Calculated properties

| Formula | Symmetry | Method | Net magnetic moment [μB per atom] |
|---|---|---|---|
| ZnNiGaO4 | C2/c | r²SCAN+U | 0.0 |
| Sr₆Mn₃FeO₁₄ | Amm2 | r²SCAN+U | 0.3 |
| Sc2FeGa8 | P4/mmm | r2SCAN | 0.0 |
| LiTl4Pa3Se8 | R-3m | r²SCAN+rVV10 | 0.0 |
| MnV3O8 | Cm | r²SCAN+U | 0.5 |
| PdCr₆S₈ | R3̄ | r2SCAN | 0.0 |
| V₂Mo₃Cr₄ | P3̄m1 | r2SCAN | 0.0 |
| NbMoTe₄ | C2/m | r²SCAN+rVV10 | 0.0 |